Simulation summary

| crystal | space group | case | measured | method | remark | electron affinity [eV] |
|---|---|---|---|---|---|---|
| In4S3Se3(100) | C2, no. 5 | 19.6 Å thick film | - | TM | - | 5.26 |
| Sr3RuC4 | C2/m | (010) surface, 3.7 Å film | - | r²SCAN+SOC | - | 1.55 |
| cadmium zinc selenide CdZn2Se3 | - | neutral zinc-on-cadmium antisite defect (Zn_Cd) in a sheet, 36-atom host supercell | - | r2SCAN | - | 3.82 |
| CaAg2SiSe4(100) | I222, no. 23 | 3.5 Å thick film | - | r2SCAN | - | 3.61 |
| AgIn2AsSe2(100) | I-4m2, no. 119 | 10.7 Å thick film | - | HISS+SOC | - | 4.61 |
| orthorhombic-I HfO2 | Pbca | (010) surface, 10.0 Å film | HfO2 (phase not stated): electron affinity = 2.5 eV | HISS+SOC | - | 2.69 |
| PbSbO2I | - | (110)-oriented film, thickness ≈ 11 Å, indices referred to the ordered cell | - | rMS-RPBEl | - | 3.25 |
| BaAgVTe3 | P21/m | (010) surface, 8.5 Å film | - | r2SCAN | - | 4.21 |
| SiP | R3m | sheet, 1 layer | - | r²SCAN+D3(BJ) | - | 4.49 |
| In2TeSe | P-3m1, no. 164 | two-dimensional structure, 1-layer slab | - | r²SCAN+rVV10 | doubtful | 4.09 |
| InGa2P2Sb(010) | Imm2, no. 44 | 4.1 Å thick film | - | r2SCAN | - | 3.68 |
| magnesium zinc telluride MgZnTe2 | I-42d, no. 122 | (110) surface plane, 6.7 Å thick film | - | PBEsol+D3(BJ) | - | 3.50 |
| In2B2As3Sb | Cm | (010) surface, 9.3 Å film | - | optB88-vdW | - | 4.38 |
| TlCdSbBr6 | P312 | (11-20) surface, 10.7 Å film | - | rev-vdW-DF2 | - | 4.02 |
| strontium tin oxide SrSnO3 | Cmcm, no. 63 | (110) surface plane, 12.2 Å thick film | - | PBEsol | - | 3.08 |
| barium tin oxide BaSn2O3 | Imma, no. 74 | (001) surface plane, 5.1 Å thick film | - | r2SCAN | - | 2.75 |
| cesium sodium fluoride CsNa2F3 | Immm, no. 71 | (010) surface plane, 4.6 Å thick film | - | HSE06 | - | 0.81 |
| nickel tantalum fluoride NiTa2F12 | P-1, no. 2 | two-dimensional structure, 1-layer slab | - | HSE06 | - | 3.94 |
| CdC4N2H4Cl2(100) | C2/m, no. 12 | 5.8 Å thick film | - | HISS | - | 3.60 |
| indium telluride In2Te5 | C2/m, no. 12 | two-dimensional structure, layer count 3 | - | rVV10 | - | 4.37 |
| Rb2TiCl4Br2(100) | I4/mmm, no. 139 | 7.1 Å thick film | - | HISS | - | 4.23 |
| EuZnSbF | - | (100)-oriented film, around 8 angstroms thick, outermost antimony swapped out for phosphorus | - | PBEsol | - | 2.27 |
| nickel rhodium fluoride NiRhF6 | R-3, no. 148 | (10-10) surface plane, 5.7 Å thick film | - | r2SCAN | - | 7.72 |
| hafnium titanium platinum selenide HfTiPt2Se8 | C2, no. 5 | two-dimensional structure, 1-layer slab | - | r²SCAN+D3(BJ) | doubtful: the result may have an error that comes from the set-up or the analysis | 4.75 |
| HgTeSe2 | C2/m, no. 12 | two-dimensional structure, layer count 3 | - | LDA | - | 4.59 |
| Sc2CF2 | R-3m, no. 166 | two-dimensional structure, layer count 2 | - | vdW-DF2 | - | 4.22 |
| manganese hafnium fluoride MnHfF6 | R-3, no. 148 | (10-10) surface plane, 8.3 Å thick film | - | PBEsol+U | - | 2.92 |
| NdAsO4(001) | I41/a, no. 88 | 5.7 Å thick film | - | PBEsol | - | 5.34 |
| magnesium nickel oxide MgNiO3 | Pnma, no. 62 | (100) surface plane, 7.7 Å thick film | - | r2SCAN | - | 6.34 |
| In5N4P(11-20) | R3m, no. 160 | 7.2 Å thick film | - | r²SCAN+D4+SOC | - | 4.59 |
| gallium aluminum sulfide GaAlS3 | Pnma, no. 62 | (010) surface plane, 5.3 Å thick film | - | HISS | - | 3.81 |
| hafnium tin selenide Hf3SnSe8 | P2/m, no. 10 | two-dimensional structure, 1-layer slab | - | HSE06+D3 | - | 5.67 |